DFT-r2SCAN predicts that a Zn atom (neighbours O at 1.95, 2.13, 2.26, 2.28, 2.32 and 2.39 Å; nearest metal Ga at 3.11 Å) in amorphous oxide of Ga and Zn in the atomic ratio 5:1 (quenched structure 5, no defects) (remark: not checked against measurements; a learned potential made the glass) has a Zn 1s BE shift (initial state only) vs. mean Zn BE of the defect-free film of -0.01 eV.
DFT-r2SCAN gives a Zn atom (bonded to 4 O; 2.41 Å from the defect) at an O vacancy (charge +2; the missing O was bonded to 4 Zn; nearest metals Zn at 2.1 Å, Zn at 2.4 Å, Zn at 2.5 Å, Zn at 3.1 Å and Zn at 3.2 Å) in amorphous In-Zn oxide (In:Zn = 1:5) (remark: not checked against measurements; a learned potential made the glass; includes a lasting rearrangement of the glass; without the cell's charged background, about 0.2 eV higher per unit of positive charge; with the core hole its sign may differ) a Zn 1s BE shift (initial state only) vs. mean Zn BE of the defect-free film of 0.24 eV and a Zn 1s binding energy shift without final-state effects, relative to the same atom in the absence of the defect of 0.49 eV.
DFT-r2SCAN gives a Zn atom (with a share of the trapped electrons; neighbours O at 1.94, 1.96 and 2.13 Å; nearest metal Zn at 2.53 Å; 1.61 Å from the defect) at an O vacancy (charge 0; the missing O was bonded to 1 In and 2 Zn; nearest metals Zn at 1.6 Å, Zn at 1.7 Å, In at 1.8 Å, Zn at 2.8 Å and In at 3.0 Å) in a-In–Ga–Zn–O with cation ratio In:Ga:Zn = 1:1:4 (remark: not checked against measurements; a learned potential made the glass; with the core hole its sign may differ) a Zn 1s BE shift (initial state only) vs. mean Zn BE of the defect-free film of 0.89 eV and a Zn 1s binding energy shift without final-state effects, relative to the same atom in the absence of the defect of 1.00 eV.
DFT-r2SCAN gives a Zn atom (bonded to 4 O; 3.84 Å from the defect) at an O vacancy holding one H (charge -1; as H on metal; the missing O was bonded to 1 Ga and 2 Zn; nearest metals Zn at 1.3 Å, Zn at 2.0 Å, Ga at 2.7 Å, Ga at 3.2 Å and Ga at 3.4 Å) in amorphous oxide of Ga and Zn in the atomic ratio 1:2 (remark: not checked against measurements; a learned potential made the glass; metals trap two of the electrons, and in HSE06 such forms are almost never as stable as charge +1; without the cell's charged background, about 0.2 eV higher per unit of positive charge; with the core hole its sign may differ) a Zn 1s BE shift (initial state only) vs. mean Zn BE of the defect-free film of -0.43 eV and a Zn 1s binding energy shift without final-state effects, relative to the same atom in the absence of the defect of -0.10 eV.